Calculated properties

Formula  Space group  System  Method  Remark  Defect formation energy [eV]
Y₄AgSeS₂  #10  neutral Ag-on-Se antisite (AgSe), 32-atom supercell, elemental reference states  SOGGA11  doubtful: it includes the strain energy of another functional's geometry  3.64
YRuRh2C  P4/mmm  neutral Ru-on-Rh antisite, 30-atom cell, from the pure elements  r2SCAN  -  0.40
WMo₈Pt₃  #10  neutral Mo vacancy (VMo) (site 1 of 5), 24-atom supercell, elemental reference states  r2SCAN  -  2.51
Sr₆AuN  #12  neutral Sr vacancy (VSr) (9-fold site), 32-atom supercell, elemental reference states  PBEsol  -  1.27
zinc germanium dinitride  #160  neutral Ge vacancy (VGe), 28-atom supercell, elemental reference states  LAK  doubtful: it includes the strain energy of another functional's geometry  4.21
CuGaSi₂O₆  #146  neutral Ga-on-Si antisite (GaSi) (site 2 of 2), 40-atom supercell, elemental reference states  MACE-MPA-0 (machine-learned potential)  -  1.80
Ba₃Zr₂O₆  #139  neutral O self-interstitial (Oᵢ), 33-atom supercell, elemental reference states  MACE-MPA-0 (machine-learned potential)  -  -4.08
Cd₄HgZnTe₆  #8  neutral Zn-on-Te antisite (ZnTe) (site 5 of 6), 36-atom supercell, elemental reference states  r2SCAN  -  2.75
Zr₅Ni₂  #2  neutral Ni-on-Zr antisite (NiZr) (site 3 of 3), zirconium-rich, 28 atoms/cell  r2SCAN+SOC  doubtful: it includes the strain energy of another functional's geometry  1.12
WMo₂Al  #131  neutral Mo vacancy (VMo), 32-atom supercell, elemental reference states  r2SCAN  -  3.78
Ca5P3H  P63/mcm  neutral P vacancy, 36-atom cell, from the pure elements  SOGGA  doubtful: it includes the strain energy of another functional's geometry  3.87
VPd₆Sb  #123  neutral Sb-on-vanadium antisite (Sb_V), 32-atom supercell, elemental reference states  PBEsol  -  -0.33